Simulation summary

crystal & functional & energy relative to the diamond structure [meV/atom] \\
\hline
2H-Si & r2SCAN & 13.08 \\